Compound & Symmetry & Theory & Remark & Energy of formation [eV/atom] \\
\hline
Ti5 W4 & P-3m1 & r²SCAN & doubtful: it includes the strain energy of another functional's geometry & 0.07 \\
Al3 Mo1 Rh2 & P4/mmm & GGA-PBEsol & - & -0.72 \\
Al7 Ti1 & Fm-3m & optB88-vdW & - & -0.15 \\
Co4 N12 P6 S1 & I-43m & PET-OMat-S (machine-learned potential) & not the ground state & -0.29 \\